Simulation summary

a (100)-oriented tetragonal La2SbTe3 surface in P4/nmm (11.1 Å film) was studied in PBEsol, where its calculated band gap equals 0.00 eV. Within LDA, a (001)-oriented surface of orthorhombic MgB4 (magnesium tetraboride) in Pnma (11.1 Å film) is found to have a calculated band gap of 0.00 eV. Within PBEsol, a (11-20) film of RaO (about 12 Å thick) is found to have a calculated band gap of 1.16 eV. Within r2SCAN, monoclinic ordered Ba0.5Sr1.5GeAs2 in P21 is found to have a calculated band gap of 0.73 eV.